{"formula": "PbCd(BO3)2", "sg": "#148", "xc": "r²SCAN", "E_f [eV per atom]": -1.90}
{"formula": "Ba4CaPa3O12", "sg": "#229", "xc": "r²SCAN", "E_f [eV per atom]": -3.50}